Simulation summary

NiMnP [P4/nmm, #129] | GGA-PBEsol | lowest optical-branch frequency at the BZ center (negative for an imaginary mode) 136.6 1/cm
Sn2RhCa [P2_1/m, #11] | LDA | computed electronic band gap 0.00 eV
Pb2NaLiBr4Cl2 [P1, #1] | HSE | formation energy -1.37 eV atom⁻¹
In5PtZr [P4/mmm, #123] | r²SCAN | DOS near EF (about ±0.4 eV) 0.423 states/eV per atom